α-cristobalite SiO2(101) with a single-silanol density of 4.9 nm⁻², band of the O-H stretch of OH bonded to Al (one mode per cell) at the reacting site after the step Al-O-H* + HfCl4 → Al-O-HfCl3* + HCl (earlier: AlMe3 monomer binds at O-H and loses Me as CH4, then H2O replaces the grafted group's Me with OH, releasing CH4 (twice)), 1.6 nm² per periodic cell / rev-vdW-DF2 (remark: such values missed their lab check in r2SCAN+rVV10; the product may have lower forms) / harm. freq. 3760 1/cm